Calculated properties

Compound; Space group; Case; Theory; Remark; Result
Cl added to a threefold-coordinated Si atom (bonded to three C) near the interface of SiO2 with the polar surfaces of 4H-SiC (model 2); -; 0.8 Å from the SiO2/4H-SiC(0001) Si-face interface (interface 1), on the 4H-SiC side; HISS; "one site in one model; the site was built around H, so may be tight; a lower structure may be missing; not checked against measurements"; "ΔE_rxn of passivation by atom exchange with molecular Cl2 (< 0 if exothermic, mid-gap Fermi level in 4H-SiC) -1.24 eV; passivation energy using HCl, liberating 1/2 H2, negative when exothermic, with E_F at gap centre of 4H-SiC -0.22 eV"
fcc Rh Σ3(111)[1-10] symmetric tilt GB (coherent twin) with Co solute; -; substitutional solute on the Rh site, 3.2 atoms nm⁻²; LDA + Landauer transport; "the same calculation in r2SCAN missed its lab check on pure metals' clean boundaries; what a magnetic solute adds depends strongly on the functional; may not be converged"; "AR_↑ 0.366 fΩ m²; spin-down channel area-specific resistance 0.251 fΩ m²"
IrCl(CO)3* → IrCl(CO)2* + CO* over IrAl(110) terminated by Al and Ir, CH3CH(CH2)CH3 precoverage 2.0 nm⁻²; -; slab cell with a surface area of 1.02 nm²; harmonic transition-state theory on RPBE//rev-vdW-DF2; "may be too fast, as any rise to the separated fragments isn't counted; further bonds break past the saddle"; log10 γ (reaction probability per gas-phase collision with the surface, no blocking by the layer, 300 °C) 0.0
diffusion of the interstitial C along the coincidence interface of Al3Sc(111) with Ti(0001); -; 1:4 interface supercell, azimuthal rotation 0°, misfit strain of -1.6% and -1.6% taken up by Ti; r2SCAN; "this method missed its lab check; an idealized interface; the defect probably lies lower away from the interface"; "barrier height for diffusive migration along [10-1] 1.18 eV; barrier height for diffusive migration along [-12-1] 1.18 eV; lowest-direction migration energy relative to bulk -0.80 eV; migration barrier in the easiest direction minus the bulk's, plus the segregation energy -2.23 eV"
HF cleavage of the Si-O bond in Si(CF3)(OH)2-OSiH3, a cluster model of a low-k film or silane monolayer, in aqueous solution; -; 3 additional explicit water molecules, 1 M etchant, associative mechanism; LC-ωPBE-D3(BJ)/SMD//B3LYP-D4; "this method missed its lab check; in ωB97M-V/SMD it lies below a neighboring minimum, so is no barrier from that side"; "relative Gibbs energy of TS2 (hydrogen transfer, 25 °C, separated reactants as zero) 27.5 kJ/mol; ΔG(TS3, Si–O cleavage) vs. separated reactants at 25 °C 33.3 kJ/mol"
subsurface N interstitial in Ti5Si3(0001) (Si/Ti termination); -; N coverage 4.2 atoms/nm² (2 per cell), most weakly bound atom at its most stable subsurface site within 2.15 Å of the surface, the rest staying adsorbed; rev-vdW-DF2; -; "height h of N above the top atoms of the bare surface -1.39 Å; distance between N and the closest Ti atom 2.10 Å; distance from N to its nearest N neighbor in the adlayer 2.78 Å; Bader charge on N -1.70 e"
4H-carborundum; P63mc; F_C–F_i complex, C(k) site, total magnetization 0 μ_B (q = +2) and 1 μ_B (q = +1); HISS; "from an extrapolated curve; such barriers missed their lab check, and real ones can be far lower"; height of the crossing point above the initial-state minimum in the configuration coordinate diagram, electron capture at q = +2 0.88 eV
non-crystalline ZnSnO3; -; reaction Zn-O + NH3 → Zn-NH2 + H-O of one molecule with one Zn-O bond, one typical scissile bond of 2.1 Å, first coordination shell of the attacked Zn: 6 O, of the leaving O: 3 Zn, 1 Sn at 89°, 107° and 148° from the bond; rev-vdW-DF2 on r2SCAN+rVV10 geometries; "the same calculation in r2SCAN+rVV10 missed its lab check on reaction energies; a learned potential made the glass; other bonds change too; the search is unsure in glasses with a metal; the energy may include a settling of the glass"; ΔE_rxn (vs. free molecule + empty glass, negative = favourable) 1.82 eV
amorphous InGaO_x (In/Ga = 3/1); -; "In atom (bonded to 6 O; 2.49 Å from the defect) at interstitial H (charge +1; as a hydroxyl; nearest metals Ga at 2.5 Å, In at 2.5 Å, In at 2.6 Å, In at 2.6 Å and In at 3.1 Å)"; LAK on r2SCAN geometries; "such values missed their lab check, which had only other elements; a learned potential made the glass"; ¹¹⁵In C_Q -264 MHz
tetragonal germanium oxide; -; Va_Ge–H_i complex, charge state -3, Cs symmetry; HSE06 at r2SCAN's lattice; -; "H–O bond length at the defect 0.983 Å; d(H···O) from the defect H to the closest acceptor it faces 2.115 Å"
gaseous Cr(CO)5(OH2); -; name: aquapentacarbonylchromium; G0W0@ωB97X-D3(BJ)//ωB97X-D3(BJ); not checked against measurements; "negative of the energy of occupied level 1 relative to vacuum, counted from the highest, degenerate levels grouped 7.4 eV; negative of the energy of occupied level 2 relative to vacuum, counted from the highest, degenerate levels grouped 7.8 eV; negative of the energy of occupied level 3 relative to vacuum, counted from the highest, degenerate levels grouped 13.7 eV; negative of the energy of occupied level 4 relative to vacuum, counted from the highest, degenerate levels grouped 14.2 eV; negative of the energy of occupied level 5 relative to vacuum, counted from the highest, degenerate levels grouped 14.3 eV; negative of the energy of occupied level 6 relative to vacuum, counted from the highest, degenerate levels grouped 14.9 eV"
Zn2SnO4; P4122; K on Zn's site, on the 4c site with 4 O neighbours at a mean 1.99 Å, with the pure elements as reservoirs; rev-vdW-DF2 with HSE06 band edges; "not converged with the cell's size; not checked against measurements"; "defect formation energy with E_F halfway between the VBM and CBM 2.39 eV; energetically most favorable charge state, Fermi level halfway between VBM and CBM -1 e"
substitutional zinc (Zn_Si) near the interface in an amorphous SiO2-on-InGaZnO4 stack, both layers amorphous; -; site in the amorphous SiO2 film, 1.1 Å off interface 1, CN = 4 (O); r2SCAN; "one site in one model; a metastable level in HSE06; includes a wider rearrangement of the stack; not converged with the cell's size; the same calculation in HSE06 missed its lab check"; E_t − E_v (-1/-2), a-InGaZnO4 0.54 eV
GaF3(01-12) slab at its fivefold-coordinated site; -; ligand transfer F* + AlCl3 → Cl* + AlFCl2, which hands Cl to a top Ga atom (originally bonded to 5 F), 2.01 nm² slab cell; ωB97M-V//r2SCAN+rVV10; not checked against measurements; energy of the most strongly bound state found relative to the separated reactants -3.08 eV
aqueous-phase scission of the hafnium–oxygen bond in Hf(OH)3-OHf(OH)3 (a molecular model for HfO2) by HF; -; with 1 additional explicit H₂O, etchant 1 mol/L, path beginning with the incoming ligand binding to the metal; B3LYP-D4/C-PCM; "this method missed its lab check; the metal has fewer neighbors than in many solids, so may react far more easily than its film; the metal may hold too few waters; ωB97M-V's barriers on metals are below measured ones; forms with a further bridge, which can be much lower, were left out"; increase in Gibbs energy at 25 °C across the pair of points setting the barrier in ωB97M-V 56.5 kJ/mol
amorphous InGaO_x (In/Ga = 1/5); -; "O atom (bonded to 1 In and 2 Ga; 2.64 Å from the defect) at an O vacancy holding one H (charge -1; as H on metal; the missing O was bonded to 1 In and 2 Ga; nearest metals Ga at 1.6 Å, In at 1.7 Å, Ga at 2.2 Å, Ga at 3.3 Å and In at 3.4 Å)"; r2SCAN; "such values missed their lab check; a learned potential made the glass; metals trap two of the electrons, and in HSE06 such forms are almost never as stable as charge +1; includes a lasting rearrangement of the glass"; "C_Q(¹⁷O) 5.91 MHz; η (EFG) 0.44"